Computed values

We ran DFT-PBEsol on Mo randomly substituted for Al in ruthenium monoaluminide (space group Pm-3m) (2.8 per 100 lattice sites, or 6% of the Al sites) and found that its density is 8.25 g/cm³ and its volume change from the perfect crystal with as many sites (uncertain by 0.5 points or more) is 0.6 %.

When an O atom (bonded to 2 In and 2 Zn; 2.57 Å from the defect) at interstitial H (charge -1; as H on metal; nearest metals In at 2.0 Å, In at 2.1 Å, Zn at 2.4 Å, Zn at 2.6 Å and Zn at 2.7 Å) in amorphous In-Zn oxide (In:Zn = 1:3) is calculated with HSE06 on r2SCAN geometries (remark: such values missed their lab check; a learned potential made the glass; usually not the lowest form at this charge), the quadrupole coupling C_Q of ¹⁷O is 3.80 MHz.

When bis(ethylbenzene)molybdenum adsorbed on a full inhibitor layer of ethanol (bound by EtOH → C2H5O* + ½ H2; 6.7 per nm²) on bare TiN(100) (1.78 nm² cell, gas at 10 Pa) is calculated with transition-state theory on r2SCAN+rVV10 (remark: not checked against measurements; its electronic state is in doubt; with estimated vibrations), the log10 of the equilibrium fractional coverage by the intact molecule, ignoring reactions (250 °C) is -9.0.

When an unsupported (-101) nanosheet comprising 8 cationic layers of m-HfO2 (P21/c) (with 2 × (O replaced by 2 F) on each face per 35 Å² cell) is calculated with one-shot HSE06 on r2SCAN+rVV10 orbitals and geometries (remark: not checked against measurements; the k-mesh can miss a band edge), the electron affinity (from the bulk band edge, mean of both faces) is 4.25 eV.